Calculations on the dissociation step *CCCCC → *CCCC + *C on the Si-terminated (10-12) facet of NbSi<sub>2</sub> with rev-vdW-DF2 (remark: the surface itself rearranges) yield a C–C distance at the transition state (breaking bond) of 2.23 Å, an absolute value of the transition-state imaginary frequency, frozen slab of 260 cm-1, a total net Bader charge of the adsorbed species in the TS geometry of -5.46 e and a ZPE difference between transition state and initial state of -0.05 eV.

Calculations on the etch step (*Ge)3GeH + H2O(g) + H2O(g) → (*Ge)2GeH(OH) + *GeH + H2O(g) (H2O breaking the Ge-Ge back bond, with a second H2O as the proton's relay) on Ge(111) surface with each topmost Ge atom bonded to one H atom (1.25 nm² cell) with transition-state theory on r2SCAN+rVV10 (remark: this method missed its lab check on barriers) yield a log10 of the forward rate constant (s⁻¹) at 25 °C, starting from the adsorbed reactant of -30.6, a log10 of the forward rate constant (s⁻¹) at 250 °C, starting from the adsorbed reactant of -13.4 and a log10 of the forward rate constant (s⁻¹) at 600 °C, starting from the adsorbed reactant of -4.3.